Calculated properties

| compound | theory | reaction enthalpy at 298 K [eV] |
|---|---|---|
| reaction MoO2Cl2(g) + 3 SiH4(g) → Mo(s) + SiCl2(g) + 2 SiO(g) + 6 H2(g) | CCSD(T) with measured sublimation enthalpies | 1.80 |